laurionite-type lead hydroxyiodide was studied in r2SCAN, where its net magnetization equals 0.00 μB per atom.
Within r2SCAN, orthorhombic intermetallic LiCuZn$_{2}$ (Pmma, #51) is found to have a net magnetization of 0.00 μB per atom.
Within r2SCAN+rVV10, tetragonal CaMoTeO$_{6}$ (P$\bar{4}$2$_{1}$m, #113) is found to have a net magnetization of 0.00 μB per atom.
Within r2SCAN, Mn2Ga2S5 (P-3m1) is found to have a net magnetization of 0.00 μB per atom.
Within r2SCAN+U, monoclinic sodium manganese oxide NaMn$_{2}$O$_{4}$ (P2/m, #10) (remark: the magnetic order is undecided) is found to have a net magnetization of 1.00 μB per atom.
rhombohedral tantalum rhenium oxide TaReO$_{6}$ (R3, #146) was studied in r2SCAN, where its net magnetization equals 0.00 μB per atom.
monoclinic AgTaOCl$_{4}$ (C2/m, #12) was studied in r2SCAN+rVV10, where its net magnetization equals 0.00 μB per atom.
Within r2SCAN, monoclinic Li$_{2}$LaO$_{2}$(OH) (P2$_{1}$/m, #11) is found to have a net magnetization of 0.00 μB per atom.
hexagonal platinum bismuth antimonide Pt$_{2}$BiSb (P$\bar{6}$m2, #187) was studied in r2SCAN, where its net magnetization equals 0.00 μB per atom.
Within r2SCAN+rVV10, orthorhombic cesium scandium tin selenide CsScSnSe$_{4}$ (Pmma, #51) is found to have a net magnetization of 0.00 μB per atom.
Within r2SCAN, trigonal Lu$_{5}$(BO$_{3}$)$_{3}$(CO$_{3}$)$_{3}$ (P3, #143) is found to have a net magnetization of 0.00 μB per atom.
Within rev-vdW-DF2, monoclinic NbOI$_{3}$ (niobium oxytriiodide) (C2, #5) is found to have a net magnetization of 0.00 μB per atom.
tetragonal PrPd₂Si₂ (I4/mmm) was studied in r2SCAN (remark: 4f moments left out), where its net magnetization equals 0.00 μB per atom.
Within r2SCAN+rVV10, monoclinic intermetallic RhAu$_{3}$Sn$_{4}$ (P2/m, #10) is found to have a net magnetization of 0.00 μB per atom.
Within r2SCAN+rVV10, hexagonal potassium niobium selenide KNbSe$_{2}$ (P6$_{3}$/mmc, #194) is found to have a net magnetization of 0.00 μB per atom.
rhombohedral titanium niobium carbide TiNbC$_{2}$ (R$\bar{3}$m, #166) was studied in PBEsol, where its net magnetization equals 0.00 μB per atom.
Within r2SCAN, orthorhombic niobium molybdenum boride NbMoB$_{3}$ (Cmcm, #63) is found to have a net magnetization of 0.00 μB per atom.
Within r2SCAN+rVV10, cubic cesium lithium praseodymium bromide Cs$_{2}$LiPrBr$_{6}$ (Fm$\bar{3}$m, #225) (remark: 4f moments left out) is found to have a net magnetization of 0.00 μB per atom.
Within HSE06, rhombohedral Ba$_{2}$B$_{3}$S$_{6}$Br (R$\bar{3}$c, #167) is found to have a net magnetization of 0.00 μB per atom.
tetragonal rubidium bismuth oxide Rb$_{2}$Bi$_{2}$O$_{5}$ (P4/mmm, #123) was studied in r2SCAN, where its net magnetization equals 0.00 μB per atom.
Cs2(NO3)F (Cm) was studied in r2SCAN, where its net magnetization equals 0.00 μB per atom.
orthorhombic intermetallic TbTl (Cmcm, #63) was studied in r2SCAN (remark: 4f moments left out), where its net magnetization equals 0.00 μB per atom.
tetragonal intermetallic ZnAl (P4/nmm, #129) was studied in PBEsol, where its net magnetization equals 0.00 μB per atom.
Within r2SCAN+rVV10, WOBr4 (I4) is found to have a net magnetization of 0.00 μB per atom.